Calculated properties

At the r²SCAN level, Tl-1212 Cu$_{2}$YBa$_{2}$TlO$_{7}$ (remark: has imaginary modes) shows a largest imaginary phonon frequency of -141 cm⁻¹, a maximum phonon wavenumber of 632 cm⁻¹ and a highest Γ-point LO phonon wavenumber of 631 cm⁻¹.

At the r²SCAN+U level, VBaSi$_{2}$O$_{7}$ (I4/m) (remark: has imaginary modes) shows a largest imaginary phonon frequency of -31 cm⁻¹, a maximum phonon wavenumber of 1172 cm⁻¹ and a highest Γ-point LO phonon wavenumber of 1172 cm⁻¹.

At the r²SCAN level, MnAgS$_{2}$ (C2/m) (remark: has imaginary modes) shows a largest imaginary phonon frequency of -22 cm⁻¹ and a maximum phonon wavenumber of 371 cm⁻¹.

At the r²SCAN+U level, BaMnO6SrW (F-43m) (remark: has imaginary modes) shows a largest imaginary phonon frequency of -114 cm⁻¹ and a maximum phonon wavenumber of 837 cm⁻¹.

At the r²SCAN+U level, RbZnMoF6 (Imma) (remark: has imaginary modes) shows a largest imaginary phonon frequency of -17 cm⁻¹, a maximum phonon wavenumber of 597 cm⁻¹ and a highest Γ-point LO phonon wavenumber of 567 cm⁻¹.

According to r²SCAN, LiCa2C3H (P4/mbm) (remark: has imaginary modes) has a largest imaginary phonon frequency of -61 cm⁻¹, a maximum phonon wavenumber of 1810 cm⁻¹ and a highest Γ-point LO phonon wavenumber of 1810 cm⁻¹.

At the r²SCAN level, RhBiLa$_{2}$O$_{6}$ (P2$_{1}$/c) (remark: has imaginary modes) shows a largest imaginary phonon frequency of -38 cm⁻¹, a maximum phonon wavenumber of 577 cm⁻¹ and a highest Γ-point LO phonon wavenumber of 573 cm⁻¹.

According to r²SCAN, Ir$_{2}$TbB$_{2}$ (Fddd) (remark: has imaginary modes) has a largest imaginary phonon frequency of -10 cm⁻¹ and a maximum phonon wavenumber of 836 cm⁻¹.

According to r²SCAN, Y5Ge3C (P63/mcm) (remark: has imaginary modes) has a largest imaginary phonon frequency of -22 cm⁻¹ and a maximum phonon wavenumber of 565 cm⁻¹.

At the r²SCAN+U+rVV10 level, CoK$_{2}$Br$_{4}$ (P2$_{1}$/m) (remark: has imaginary modes) shows a largest imaginary phonon frequency of -22 cm⁻¹, a maximum phonon wavenumber of 262 cm⁻¹ and a highest Γ-point LO phonon wavenumber of 262 cm⁻¹.

According to r²SCAN, Sn$_{2}$IF$_{3}$ (Cmcm) (remark: has imaginary modes) has a largest imaginary phonon frequency of -40 cm⁻¹, a maximum phonon wavenumber of 421 cm⁻¹ and a highest Γ-point LO phonon wavenumber of 421 cm⁻¹.

At the r²SCAN level, CaHfAs$_{2}$O$_{8}$ (C2/m) (remark: has imaginary modes) shows a largest imaginary phonon frequency of -20 cm⁻¹, a maximum phonon wavenumber of 966 cm⁻¹ and a highest Γ-point LO phonon wavenumber of 963 cm⁻¹.

At the r²SCAN+rVV10 level, Na2Hf(OH)6 (R-3) (remark: has imaginary modes) shows a largest imaginary phonon frequency of -236 cm⁻¹, a maximum phonon wavenumber of 3802 cm⁻¹ and a highest Γ-point LO phonon wavenumber of 3802 cm⁻¹.

According to r²SCAN+rVV10, orthorhombic I (remark: has imaginary modes) has a largest imaginary phonon frequency of -34 cm⁻¹ and a maximum phonon wavenumber of 174 cm⁻¹.

At the r²SCAN+rVV10 level, Sn$_{2}$SiF$_{8}$ (C2/m) (remark: has imaginary modes) shows a largest imaginary phonon frequency of -41 cm⁻¹, a maximum phonon wavenumber of 802 cm⁻¹ and a highest Γ-point LO phonon wavenumber of 802 cm⁻¹.

At the r²SCAN+U level, CoF3 (C2/c) (remark: has imaginary modes) shows a largest imaginary phonon frequency of -44 cm⁻¹, a maximum phonon wavenumber of 661 cm⁻¹ and a highest Γ-point LO phonon wavenumber of 661 cm⁻¹.

At the r²SCAN+U level, NiZn$_{2}$F$_{6}$ (C2/m) (remark: has imaginary modes) shows a largest imaginary phonon frequency of -45 cm⁻¹, a maximum phonon wavenumber of 645 cm⁻¹ and a highest Γ-point LO phonon wavenumber of 645 cm⁻¹.

According to r²SCAN+U+rVV10, Ca2FeO3Br (P4/nmm) (remark: has imaginary modes) has a largest imaginary phonon frequency of -105 cm⁻¹, a maximum phonon wavenumber of 757 cm⁻¹ and a highest Γ-point LO phonon wavenumber of 751 cm⁻¹.

At the r²SCAN level, TiZr$_{2}$Pb$_{3}$O$_{9}$ (Cm) (remark: has imaginary modes) shows a largest imaginary phonon frequency of -23 cm⁻¹, a maximum phonon wavenumber of 816 cm⁻¹ and a highest Γ-point LO phonon wavenumber of 777 cm⁻¹.

At the r²SCAN level, Ru$_{2}$RbCs$_{3}$O$_{8}$ (P$\bar{3}$m1) (remark: has imaginary modes) shows a largest imaginary phonon frequency of -21 cm⁻¹, a maximum phonon wavenumber of 876 cm⁻¹ and a highest Γ-point LO phonon wavenumber of 874 cm⁻¹.

According to r²SCAN+rVV10, Sb$_{4}$SiTe$_{7}$ (P$\bar{3}$m1) (remark: has imaginary modes) has a largest imaginary phonon frequency of -18 cm⁻¹.

At the r²SCAN+rVV10 level, Sr$_{3}$GeO (Imma) (remark: has imaginary modes) shows a largest imaginary phonon frequency of -24 cm⁻¹, a maximum phonon wavenumber of 379 cm⁻¹ and a highest Γ-point LO phonon wavenumber of 360 cm⁻¹.

At the r²SCAN level, Ba7In2Se6F8 (C2/m) (remark: has imaginary modes) shows a largest imaginary phonon frequency of -38 cm⁻¹, a maximum phonon wavenumber of 327 cm⁻¹ and a highest Γ-point LO phonon wavenumber of 315 cm⁻¹.

According to r²SCAN, Ag$_{2}$LaF$_{8}$ (I422) (remark: has imaginary modes) has a largest imaginary phonon frequency of -186 cm⁻¹.

According to r²SCAN, Ba$_{2}$UO$_{10}$P$_{2}$ (C2/m) (remark: has imaginary modes) has a largest imaginary phonon frequency of -17 cm⁻¹, a maximum phonon wavenumber of 1164 cm⁻¹ and a highest Γ-point LO phonon wavenumber of 1164 cm⁻¹.

According to r²SCAN+rVV10, Bi$_{2}$Ca$_{4}$S (I4/mmm) (remark: has imaginary modes) has a largest imaginary phonon frequency of -43 cm⁻¹, a maximum phonon wavenumber of 433 cm⁻¹ and a highest Γ-point LO phonon wavenumber of 433 cm⁻¹.

At the r²SCAN+rVV10 level, AsS5F (P1) (remark: has imaginary modes) shows a largest imaginary phonon frequency of -33 cm⁻¹, a maximum phonon wavenumber of 602 cm⁻¹ and a highest Γ-point LO phonon wavenumber of 573 cm⁻¹.

According to r²SCAN, narsarsukite (TiNa$_{2}$Si$_{4}$O$_{11}$) (remark: has imaginary modes) has a largest imaginary phonon frequency of -390 cm⁻¹, a maximum phonon wavenumber of 1169 cm⁻¹ and a highest Γ-point LO phonon wavenumber of 1169 cm⁻¹.

According to r²SCAN+U, WNbSrBaO$_{6}$ (F$\bar{4}$3m) (remark: has imaginary modes) has a largest imaginary phonon frequency of -66 cm⁻¹ and a maximum phonon wavenumber of 777 cm⁻¹.

At the r²SCAN level, PtK$_{3}$HS$_{2}$O$_{6}$Cl$_{2}$ (Cmc2$_{1}$) (remark: has imaginary modes) shows a largest imaginary phonon frequency of -492 cm⁻¹, a maximum phonon wavenumber of 1577 cm⁻¹ and a highest Γ-point LO phonon wavenumber of 1577 cm⁻¹.

According to r²SCAN, IrCaSr$_{2}$O$_{6}$ (I4/m) (remark: has imaginary modes) has a largest imaginary phonon frequency of -68 cm⁻¹ and a maximum phonon wavenumber of 773 cm⁻¹.

At the r²SCAN+U level, V$_{4}$SrO$_{8}$ (C2/m) (remark: has imaginary modes) shows a largest imaginary phonon frequency of -161 cm⁻¹, a maximum phonon wavenumber of 701 cm⁻¹ and a highest Γ-point LO phonon wavenumber of 701 cm⁻¹.